Task: estimate the r²SCAN result for In$_{2}$Au (100) (space group P2$_{1}$/m, No. 11) (terminated by In over In, Au, Au, In, In, In, In and Au).
Answer: work function 4.0 eV

Task: estimate the r²SCAN with HSE06 band edges result for Mg on Bi's site in Bi10O12(SeO4)3 (space group C2) (site 4c at 0.24 0.5 0.82, in equilibrium with the phases into which the crystal would decompose) (remark: further charges may be stable).
Answer: formation energy with Fermi level in mid gap 0.51 eV

Q: What does r²SCAN give for Ga$_{8}$Ag$_{3}$Y$_{3}$ (123) (space group Immm, No. 71) (terminated by Ga over Ga and YAgGa)?
A: The work function is 4.2 eV.

Q: What does r²SCAN with HSE06 band edges give for carbon incorporated on the oxygen sublattice in tetragonal erbium phosphate (remark: further charges may be stable)?
A: The unpaired electrons (charge +4) is 0.00, the unpaired electrons (charge +2) is 0.00, the unpaired electrons (charge +1) is 1, the unpaired electrons (charge 0) is 2, the unpaired electrons (charge -1) is 1 and the unpaired electrons (charge -2) is 0.00.

Q: What does r²SCAN with HSE06 band edges give for gallium incorporated on the titanium sublattice in titanium dioxide(B) (Wyckoff 4i, x = 0.19, y = 0, z = 0.78, growth conditions giving the defect its lowest formation energy) (remark: further charges may be stable)?
A: The formation energy with Fermi level in mid gap is 0.78 eV.

Task: estimate the r²SCAN with HSE06 band edges result for hydrogen in an interstitial position in MgSrBaSi$_{2}$O$_{7}$ (space group P2$_{1}$, No. 4).
Answer: transition level above valence band (+1/-1) 4.20 eV and transition level below conduction band (+1/-1) 2.10 eV

Task: estimate the r²SCAN with HSE06 band edges result for interstitial sulfur in α-yttrium fluorosulfide (space group P4/nmm, No. 129) (remark: further charges may be stable).
Answer: emission width at 300 K (electron capture at charge +1) 0.41 eV

Q: What does r²SCAN with HSE06 band edges give for chlorine incorporated on the oxygen sublattice in calcium metavanadate (CaV$_{2}$O$_{6}$) (space group C2/m, No. 12) (on the 4i (0.09, 0, 0.73) site)?
A: The zero phonon line (hole capture at charge 0) is 2.59 eV, the relaxation energy (hole capture at charge 0) is 0.73 eV, the mean phonon energy (hole capture at charge 0) is 84 meV, the lower bound on the Huang Rhys factor (hole capture at charge 0) is 8.7, the classical barrier to nonradiative capture (hole capture at charge 0) is 1.19 eV and the emission peak if radiative (hole capture at charge 0) is 1.86 eV.

Q: What does r²SCAN give for a neutral oxygen vacancy in RuP$_{3}$O$_{9}$ (space group P-1, No. 2) (2i site at (0.33, 0.88, 0.07), O-rich conditions)?
A: The defect formation energy is 3.4 eV.

Q: What does HSE06 give for La$_{4}$N$_{2}$Se$_{2}$S (010) (space group C2/m, No. 12) (terminated by La$_{4}$N$_{2}$Se$_{2}$S over La$_{4}$N$_{2}$Se$_{2}$S, from the bulk band edges)?
A: The electron affinity is 2.3 eV.

Q: What does r²SCAN+rVV10 with HSE06 band edges give for magnesium incorporated on the aluminum sublattice in Al$_{2}$CaBa$_{2}$As$_{4}$ (space group C2/m, No. 12)?
A: The unpaired electrons (charge 0) is 1 and the unpaired electrons (charge -1) is 0.00.

Task: estimate the r²SCAN+rVV10 result for C$_{10}$H$_{8}$CoN$_{2}$S$_{2}$ (110) (space group C2/c, No. 15) (terminated by H over H, C, C, H, CoN, N, CH, C, S and C$_{2}$S).
Answer: surface energy 0.5 J/m²

Task: estimate the r²SCAN with HSE06 band edges result for nitrogen incorporated on the oxygen sublattice in Pd$_{2}$La$_{2}$O$_{5}$ (space group P4$_{2}$/m, No. 84) (8k position, fractional coordinates 0.2, 0.59, 0.24).
Answer: unpaired electrons (charge +1) 0.00, unpaired electrons (charge 0) 1 and unpaired electrons (charge -1) 0.00

Q: What does DD-RSH-CAM give for silicon incorporated on the aluminum sublattice in Al$_{2}$Ag$_{2}$Te$_{3}$S (space group C2, No. 5)?
A: The transition level above valence band (+1/-1) is 1.81 eV and the transition level below conduction band (+1/-1) is 0.73 eV.

Task: estimate the r²SCAN result for the (10-10) surface of TiRuP (space group P-62m) (ending in TiRuP over Ru).
Answer: work function 4.4 eV

Q: What does HSE06 give for tellurium incorporated on the arsenic sublattice next to beryllium incorporated on the gallium sublattice in CuAu-I ordered GaInAs$_{2}$ (space group P-4m2, No. 115) (ordered alloy phase)?
A: The binding energy (positive if they attract) (Fermi level at the valence band's top) is 0.44 eV, the binding energy (positive if they attract) (Fermi level at mid-gap) is 0.44 eV, the binding energy (positive if they attract) (Fermi level at the conduction band's bottom) is 0.44 eV and the binding energy (positive if they attract) (between neutral defects) is 1.07 eV.

Q: What does r²SCAN with HSE06 band edges give for nitrogen incorporated on the oxygen sublattice in double perovskite SmSr$_{2}$SbO$_{6}$ (site multiplicity 4, Wyckoff letter e, coordinates 0.27 0.69 0.04) (remark: 4f levels left out)?
A: The transition level above valence band (+3/+2) is 0.47 eV, the transition level below conduction band (+3/+2) is 5.16 eV, the transition level above valence band (+2/+1) is 1.38 eV, the transition level below conduction band (+2/+1) is 4.25 eV, the transition level above valence band (+1/0) is 1.50 eV and the transition level below conduction band (+1/0) is 4.13 eV.

Q: What does HSE06 give for the (111) surface plane of barium carbide (BaC$_{2}$) (space group C2/c, No. 15) (terminated by C over Ba, from the bulk band edges)?
A: The electron affinity is 2.2 eV.

Q: What does r²SCAN+rVV10 with HSE06 band edges give for an oxygen vacancy in C$_{5}$H$_{5}$AgClN$_{3}$O$_{3}$ (space group P2$_{1}$2$_{1}$2, No. 18) (Wyckoff 4c, x = 0.12, y = 0.91, z = 0.34, at equilibrium with the competing phases the host would decompose into) (remark: further charges may be stable; Its formation energy is below zero at every Fermi level, so either the crystal takes up this defect in bulk, or a competing phase that would limit it isn't listed)?
A: The formation energy with Fermi level in mid gap is -0.80 eV.

Task: estimate the r²SCAN with HSE06 band edges result for lanthanum incorporated on the tin sublattice in tetragonal rutile tin dioxide (optimal growth conditions for forming the defect) (remark: further charges may be stable).
Answer: formation energy with Fermi level at valence band top (charge +1) 4.22 eV, formation energy with Fermi level at valence band top (charge 0) 4.14 eV and formation energy with Fermi level at valence band top (charge -1) 5.09 eV

Q: What does r²SCAN with HSE06 band edges give for terbium incorporated on the lithium sublattice in ReLi$_{5}$O$_{6}$ (space group C2/m, No. 12) (on the 4g position, fractional coordinates 0, 0.32, 0) (remark: further charges may be stable)?
A: The unpaired electrons outside 4f shells (charge +2) is 0.00 and the unpaired electrons outside 4f shells (charge +1) is 1.

Task: estimate the r²SCAN result for ZnRhZr (001) (space group Cmcm, No. 63) (terminated by a half-occupied layer of Zn over ZrRh).
Answer: surface energy 1.8 J/m²

Q: What does r²SCAN give for the (101) surface of Cs2Li2GeO4 (space group P-1) (ending in Li over 2 Cs)?
A: The tensile surface stress averaged over directions is 0.5 N/m.

Q: What does r²SCAN with HSE06 band edges give for a barium vacancy in YBaKSi$_{2}$O$_{7}$ (space group P2$_{1}$/c, No. 14) (optimal growth conditions for forming the defect) (remark: further charges may be stable)?
A: The formation energy with Fermi level at valence band top (charge +2) is 4.89 eV, the formation energy with Fermi level at valence band top (charge +1) is 4.37 eV, the formation energy with Fermi level at valence band top (charge 0) is 4.50 eV, the formation energy with Fermi level at valence band top (charge -1) is 4.58 eV and the formation energy with Fermi level at valence band top (charge -2) is 6.29 eV.

Task: estimate the r²SCAN with HSE06 band edges result for sulfur incorporated on the nitrogen sublattice in platinum pernitride (PtN$_{2}$) (space group Pa-3, No. 205).
Answer: unpaired electrons (charge +1) 0.00 and unpaired electrons (charge 0) 1

Q: What does HSE06 give for interstitial strontium in strontium tungstate (SrWO$_{4}$) (space group P4/nbm, No. 125) (remark: further charges may be stable)?
A: The transition level above valence band (+2/+1) is 4.20 eV and the transition level below conduction band (+2/+1) is 1.14 eV.

Q: What does r²SCAN with HSE06 band edges give for lithium incorporated on the strontium sublattice in B1 strontium oxide (remark: further charges may be stable)?
A: The zero phonon line (electron capture at charge 0) is 3.84 eV, the relaxation energy (electron capture at charge 0) is 0.87 eV, the mean phonon energy (electron capture at charge 0) is 41 meV, the lower bound on the Huang Rhys factor (electron capture at charge 0) is 21.5, the classical barrier to nonradiative capture (electron capture at charge 0) is 2.54 eV and the emission peak if radiative (electron capture at charge 0) is 2.97 eV.

Q: What does r²SCAN give for orthorhombic Zn2Ir2B(001) (space group Cmcm, no. 63) (terminated by Ir2ZnB over Zn and, on the other side, terminated by Zn over IrZnB)?
A: The mean surface energy is 1.88 J/m² and the mean tensile surface stress averaged over directions is -0.7 N/m.

Q: What does r²SCAN give for hole self-trapping in ZnBeSi$_{2}$As$_{4}$ (space group I-4, No. 82) (remark: no self-trapped carrier was found)?
A: The trapping energy is 0.00 eV.

Task: estimate the HSE06 result for hydrogen in an interstitial position next to aluminum incorporated on the silicon sublattice in α-quartz silica.
Answer: metastable transition level above valence band (0/-1) 7.29 eV and metastable transition level below conduction band (0/-1) 0.49 eV

Q: What does r²SCAN give for Si at infinite dilution in V$_{3}$TiN$_{4}$ (space group Pm-3m, No. 221) (remark: it replaces V; with a chemical potential of -1.68 eV for the replaced atom)?
A: The heat of solution from its element is -0.01 eV.

Task: estimate the HSE06 result for K$_{3}$BS$_{3}$ (100) (space group P2$_{1}$/c, No. 14) (terminated by K over S, from the bulk band edges).
Answer: ionization potential 4.3 eV